{"formula": "sulvanite-type Cu₃TaS₄", "case": "point defect Cu_Ta⁰, supercell size: 32 atoms, reference: pure elements", "xc": "PET-OMat-S (machine-learned potential)", "energy of formation [eV]": 4.91}
{"formula": "SiO₂", "sg": "P1", "case": "point defect V_O⁰ (site 4 of 8), Si-rich limit, 24-atom supercell", "xc": "DFT (r2SCAN)", "remark": "doubtful: it includes the strain energy of another functional's geometry", "energy of formation [eV]": 1.62}
{"formula": "Sn₃Se₂Te", "sg": "P3̄m1", "case": "point defect Sn_Te⁰, supercell size: 24 atoms, reference: pure elements", "xc": "WC", "remark": "doubtful: it includes the strain energy of another functional's geometry", "energy of formation [eV]": 1.38}
{"formula": "TiSnSe₂Te₂", "sg": "Pm", "case": "point defect V_Se⁰ (next to 2 Sn and 1 Ti), supercell size: 24 atoms, reference: pure elements", "xc": "DFT (LDA)", "remark": "doubtful: it includes the strain energy of another functional's geometry", "energy of formation [eV]": 1.30}
{"formula": "CaCl₂", "sg": "Fm3̄m", "case": "point defect V_Cl⁰, Cl-rich limit, 24-atom supercell", "xc": "DFT (r2SCAN)", "energy of formation [eV]": 4.67}
{"formula": "SiGeO4", "sg": "P-4m2", "case": "neutral Si vacancy, 24-atom cell, from the pure elements", "xc": "SevenNet-0 (machine-learned potential)", "remark": "doubtful: it includes the strain energy of another functional's geometry", "energy of formation [eV]": 13.42}
{"formula": "TaSbO5", "sg": "Pm", "case": "neutral H interstitial, 28-atom cell, from the pure elements", "xc": "revPBE", "remark": "doubtful: it includes the strain energy of another functional's geometry", "energy of formation [eV]": 2.32}
{"formula": "Y3Sc2AlN6", "sg": "P3m1", "case": "neutral Sc-on-Y antisite (site 2 of 3), 36-atom cell, from the pure elements", "xc": "DFT (PBE)", "energy of formation [eV]": -0.41}
{"formula": "MgCdTe₂", "sg": "P3m1", "case": "point defect V_Cd⁰, supercell size: 36 atoms, reference: pure elements", "xc": "DFT (PBE)", "remark": "doubtful: it includes the strain energy of another functional's geometry", "energy of formation [eV]": 2.44}
{"formula": "TiMoRh₃Co₃", "sg": "P4mm", "case": "point defect V_Mo⁰, supercell size: 32 atoms, reference: pure elements", "xc": "DFT (PBEsol)", "energy of formation [eV]": 3.59}
{"formula": "C", "sg": "R-3m", "case": "neutral C vacancy (site 2 of 2), 36-atom cell, from the pure elements", "xc": "rev-vdW-DF2", "energy of formation [eV]": 7.83}
{"formula": "Ge₃N₄", "sg": "I4̄3d", "case": "point defect V_N⁰, N-rich limit, 28-atom supercell", "xc": "PBE+D3", "remark": "doubtful: it includes the strain energy of another functional's geometry", "energy of formation [eV]": 2.43}